Simulation summary

[hybrid DFT (HSE06)] Pb3Sn2S4Se (I4mm), (100) surface, 8.3 Å film: calculated smallest direct gap = 1.337 eV
[r²SCAN+D3(BJ)] SnGeSSe3 (Cm): mean spacing of the layers = 6.133 Å
[DFT (r2SCAN)] hexagonal WC (P-6m2, No. 187), point defect Si(C), dopant: Si, 5.56%: density of states within about 0.4 eV of the Fermi level = 0.168 states/eV per atom
[HISS] KMnCl3 (P21/m, No. 11), point defect F(i)^×, 30-atom supercell (remark: not the ground state): calculated widest gap near the Fermi level = 2.889 eV, calculated gap between filled and empty levels = 1.456 eV, net spin moment of the cell = 29 μB, largest spin moment on one atom = 4.542 μB
[hybrid DFT (HSE06)] V2TiO5(001) surface (Cmcm, No. 63), film thickness 9.7 Å: calculated band gap = 1.91 eV
[DD-RSH-CAM] MgCd2Te3 (Cm, No. 8): calculated widest gap near the Fermi level = 2.280 eV, calculated gap between filled and empty levels = 2.280 eV
[hybrid DFT (HSE06)] SrPbTi2O6 (P-1, No. 2), point defect Li(i)^×, 40-atom supercell (remark: doubtful): net spin moment of the cell = 0.000 μB, largest spin moment on one atom = 0.071 μB
[r²SCAN+D3(BJ)] ordered Hf0.5Ti0.5Se2 (C2/m, No. 12), atomically thin sheet, 1L: electron affinity = 5.38 eV
[DFT-PBEsol] ordered In0.75Ga0.25As0.5Sb0.25P0.25 (C2, No. 5): formation energy = -0.16 eV/atom
[DFT-PBEsol] V2WFe4Ga (Pmmm): Poisson's ratio (Hill average) = 0.358, longitudinal speed of sound in a polycrystal = 5.860 km/s, transverse speed of sound in a polycrystal = 2.752 km/s, elastic Debye temperature = 404.4 K
[PBEsol+U] ScNi2AsO6 (R3, No. 146): calculated widest gap near the Fermi level = 3.100 eV, calculated gap between filled and empty levels = 3.100 eV
[DFT (r2SCAN)] Te (Pm-3m), In substituting for Te, 1 in 64 (remark: doubtful: the k-mesh, or the interpolation on it, may be too coarse): substitution energy = -0.72 eV
[DFT (r2SCAN)] Y2Sc4Ge3O2 (I4/mmm, No. 139): density of states within about 0.4 eV of the Fermi level = 0.491 states/eV per atom
[CAM-B3LYP] scheelite-type ZrGeO4, point defect Ni(Zr), 1-in-4 replacement (remark: doubtful): calculated widest gap near the Fermi level = 4.809 eV
[DFT-PBEsol] La5In2As (I4/mcm), neutral La vacancy (14-fold site), 32-atom cell: density of states within about 0.4 eV of the Fermi level = 0.926 states/eV per atom
[LAK] cubic HgTe (F-43m, No. 216), point defect Sn(Te), 1-in-16 replacement (remark: doubtful): substitution energy = 1.33 eV
[HISS] Mg2CdS2Se(010) surface (Cmc21, No. 36), film thickness 7.1 Å (remark: doubtful: it includes the strain energy of another functional's geometry): surface energy = 0.50 J/m2
[PET-OMat-S (machine-learned potential)] LaRhGa4Ge2 (P4/mmm, No. 123): shear modulus (Hill average) = 31.65 GPa, Young's modulus (Hill average) = 83.63 GPa, elastic constant C11 = 113.1 GPa, elastic constant C12 = 57.55 GPa, elastic constant C13 = 63.91 GPa, elastic constant C33 = 104.4 GPa
[DFT-PBEsol] ordered PbS0.75Se0.25 (Fmm2, No. 42): calculated gap between filled and empty levels = 0.127 eV
[optPBE-vdW] Li2PbGeSe4 (I-42m, No. 121): electron effective mass = 0.36 m_e
[hybrid DFT (HSE06)] Cd4HgS4Se (R3m), (11-20) surface, 4.2 Å film: mean distance to the nearest neighbour = 2.471 Å, distance between the film's outermost nuclei = 2.757 Å, shortest distance between two atoms = 2.450 Å
[PBEsol+DMFT] D03 Fe3Si, point defect Pd(Fe) (next to 8 Fe), dopant: Pd, 4.17%: largest lasting moment of a d shell in the paramagnet = 2.295 μB, largest instantaneous moment of a d shell = 2.578 μB
[hybrid DFT (HSE06)] perovskite LuGaO3 (Pnma), (100) surface, 5.5 Å film: mean distance to the nearest neighbour = 1.946 Å, distance between the film's outermost nuclei = 4.560 Å, shortest distance between two atoms = 1.869 Å
[HSEsol+SOC] Mg8Bi(101) surface (I4/mmm, No. 139), film thickness 12.1 Å (remark: doubtful: it includes the strain energy of another functional's geometry): surface energy = 0.72 J/m2